Calculated properties

| Crystal | Space group | Case | Functional | Calculated smallest valence-to-conduction band gap at the same k-point [eV] |
|---|---|---|---|---|
| Ge₅Pb₃Se₂Te₆ | Cm | -1% uniaxial strain parallel to [100] | LDA | 0.481 |